Compound & Symmetry & Method & Result \\
\hline
orthorhombic BaAu$_{3}$In$_{2}$ & Cmcm & r²SCAN & spectral extent of optical hyperbolicity 0.00 eV; ⟨ε$_{2}$^inter⟩ (800–2500 nm) 38 \\
tetragonal LaRuCuGa$_{2}$ & P4/nmm & r²SCAN & cell volume per atom 18.7 A^3/atom \\
triclinic C$_{18}$H$_{20}$N$_{8}$NiO$_{2}$ & P$\bar{1}$ & r²SCAN+rVV10 & E above hull 203 meV per atom; cohesive energy per atom 4.89 eV atom⁻¹; mass density 1.64 g/cm^3 \\
IrSb3S6 & P21/m & r²SCAN+rVV10 & shear modulus 21.5 GPa; modulus of elasticity 54.0 GPa; negative ratio of transverse to axial strain 0.26; mass density 5.51 g/cm^3; bulk modulus under hydrostatic loading 32.9 GPa; elastic anisotropy index Aᵁ 1.7 \\
orthorhombic Cr$_{2}$FeN & Cmcm & r²SCAN & maximum sphere-projected spin moment 3.00 μ_B; ΔE (lowest non-altermagnetic order minus lowest altermagnetic order) -124 meV per magnetic atom \\
tetragonal Cr$_{2}$AsO$_{6}$ & P4$_{2}$/mnm & r²SCAN+U & closest As–O contact distance 1.83 Å; closest Cr–O contact distance 1.93 Å \\
orthorhombic Sc$_{2}$ZrRu & Immm & r²SCAN & electronic DOS at the Fermi energy 0.67 per eV per atom \\
tetragonal NiCoGeO$_{4}$ & P4$_{1}$22 & r²SCAN+U & average Bader charge of Ni 1.31 e; average Bader charge of Co 1.38 e; average Bader charge of Ge 2.51 e; average Bader charge of O -1.30 e \\
cubic NbFe$_{4}$Au & F$\bar{4}$3m & r²SCAN & average Bader charge of Nb 1.13 e; average Bader charge of Fe -0.05 e; average Bader charge of Au -0.94 e \\
WCo2RuP4 & P-6m2 & r²SCAN & W 5d orbital occupancy per atom 5.2; normalized first moment of the occupied W 5d projected density of states about E$_{F}$ -3.72 eV; Co 3d orbital occupancy per atom 8.0; normalized first moment of the occupied Co 3d projected density of states about E$_{F}$ -2.43 eV; Ru 4d orbital occupancy per atom 7.3; normalized first moment of the occupied Ru 4d projected density of states about E$_{F}$ -3.52 eV \\
Rb2MgSnF6 & Fm-3m & r²SCAN + spin-orbit coupling & E$_{g}$ (r2SCAN+SOC) 4.59 eV \\
hexagonal AgF$_{3}$ & P6$_{1}$22 & r²SCAN & closest Ag–F contact distance 1.90 Å \\
tetragonal PmF$_{3}$ & I4/mmm & r²SCAN & average Bader charge of Pm 2.44 e; average Bader charge of F -0.81 e \\
cubic K$_{3}$Mg$_{20}$In$_{14}$ & Pm$\bar{3}$m & r²SCAN & EFG V$_{zz}$ (K) 0.40 ×10²¹ V/m²; potassium electric field gradient (EFG) asymmetry parameter 0.00; unsigned quadrupole coupling constant (QCC) of K 0.587 MHz; highest nuclear quadrupole resonance frequency of potassium 0.293 MHz \\
tetragonal HfRhAu & I4mm & r²SCAN & plasma frequency ω$_{p}$ 3.28 eV; root-mean-square Fermi velocity 3.15 ×10⁵ m/s; interconnect figure of merit ρλ 15.9 ×10⁻¹⁶ Ω m²; minimum plasma frequency 2.62 eV; largest intraband plasma frequency 3.57 eV; ρ$_{0λ}$ along the best axis 13.9 ×10⁻¹⁶ Ω m² \\
CrCoIr2 & Cmcm & r²SCAN & average spin moment m$_{s}$ per Cr site including the moments it induces 2.05 μ_B; average spin moment m$_{s}$ per Co site including the moments it induces 2.4 μ_B \\